Calculated properties

* diffusion of the pair of substitutional Ta and a vacancy on Si sites along the coincidence interface of tetragonal MoSi2(110) with Ti-terminated TiN(111), matched at 4:9 surface cells, rotated by 0.1°, TiN strained by 0.9% and 0.6%: PBEsol (remark: the same calculation in r2SCAN missed its lab check; an idealized interface; may be too low, as the bulk's cell is small) segregation energy relative to the same defect in bulk MoSi2 (negative = favourable) -1.29 eV
* diffusion of the interstitial N along the (103)[010] symmetric tilt grain boundary in C11b MoSi2: r2SCAN (remark: not checked against measurements) segregation energy relative to the same defect in bulk MoSi2 (negative = favourable) -1.36 eV